Calculated properties

ScSbSe2Te, neutral vacant tellurium site (next to 3 Sb) in a sheet, 30-site supercell / HSEsol (remark: doubtful) / electron affinity: 4.51 eV